First-principles data

Q: What does DFT-PBEsol give for CaZn₂P₂ in P3̄m1 (P = 5 GPa)?
A: The volume change is -5.715 %.

Task: estimate the DFT-PBEsol result for rhombohedral barium titanate (P = 5 GPa).
Answer: volume change -3.426 %